Simulation summary

Compound	Space group	System	Method	Remark	Density of states N(E) averaged over approximately E_F ± 0.4 eV [states/eV per atom]
Cu3AsSe4	I-42m	Cd substituting for Cu (site 1 of 2), 16.7% Cd	PBEsol+D3+SOC	doubtful: the average over energy may be far from the value at the Fermi level itself, and can even change the other way	0.359
Sc2Pt4AlGe	Amm2	neutral Pt vacancy (next to 1 Al, 2 Ge, 4 Pt and 4 Sc), 24-atom cell	r2SCAN	-	0.327
A15 Nb3Rh	-	-	optB86b-vdW	-	0.939
Zr5RuSb3	P63/mcm, no. 193	point defect Ge(Sb), 1/12 substitution	rev-vdW-DF2	-	0.704